crystal, theory, remark, result
non-crystalline Hf₀.₃₇Al₀.₃₆Zr₀.₂₇Ox, r2SCAN with HSE06's shift, a learned potential made the glass, calculated E_Tauc 5.391 eV; index of refraction at 633 nm 1.997
"non-crystalline Ge–Se–S (32 at.% Ge, 31 at.% Se and 37 at.% S)", r2SCAN with HSE06's shift, "a learned potential made the glass; this method failed a lab check: Tauc gap, between like materials", calculated E_Tauc 1.832 eV